| crystal | space group | system | theory | result |
|---|---|---|---|---|
| TaSn2Pt2Se10 | P-3m1 | +1.6% uniaxial strain along [1-100], other dimensions held | rVV10 | DOS near EF (about ±0.4 eV) 0.301 states/eV per atom; ΔE vs. the undeformed cell 2.213 meV/atom; uniaxial normal stress (compression negative) 1.788 GPa |
| Nb2Ru7Co3 | Pm | - | DFT-PBEsol | DOS near EF (about ±0.4 eV) 0.988 states/eV per atom; spin polarisation near the Fermi level -1.11 %; maximum local spin moment 0.743 Bohr magnetons |